r²SCAN predicts that Sr(BrO₃)₂ in Cc has a density ρ of 3.97 g/cm³.

r2SCAN+rVV10 predicts that C4H6O6 in P21 has a distance to the convex hull of 133 meV atom⁻¹, an atomization energy per atom of 4.73 eV/atom and a density ρ of 1.88 g/cm³.

r2SCAN+rVV10 predicts that KHC₅O₄S₂ in P2₁/c has an energy separation between the two highest valence bands of 0.00 eV.

r²SCAN gives TbPaMoO₆ in P4₂nm (remark: 4f levels left out) a distance to the convex hull of 204 meV atom⁻¹, a density ρ of 7.68 g/cm³ and a total mag. moment w/o 4f contribution of 2 μB per formula unit.

r²SCAN predicts that Ti₂MoFe in Pmma has a mean Bader effective charge Q_B of Ti of 1.13 e, a mean Bader effective charge Q_B of Mo of -1.09 e and a mean Bader effective charge Q_B of Fe of -1.17 e.

r2SCAN+rVV10 gives Cs4GeSiS6 in Cm a number of electrons in occupied 3p states per S atom of 4.9 and a sulfur 3p band centre (filled states only, valence band top at zero) of -1.51 eV.

r²SCAN gives alpha-In(IO₃)₃ a mean Bader effective charge Q_B of In of 2.07 e, a mean Bader effective charge Q_B of I of 2.71 e and a mean Bader effective charge Q_B of O of -1.13 e.

r²SCAN gives Sr₂YGaS₅ in Cmc2₁ an electric field gradient (EFG) V_zz at yttrium nuclei of -1.02 ×10²¹ V/m², an asymmetry parameter of the electric field gradient at Y of 0.77, an electric field gradient (EFG) V_zz at gallium nuclei of -5.21 ×10²¹ V/m², an asymmetry parameter of the electric field gradient at Ga of 0.51, a Ga quadrupolar coupling magnitude of 21.5 MHz and a Ga NQR frequency ν_NQR (highest line) of 11.2 MHz.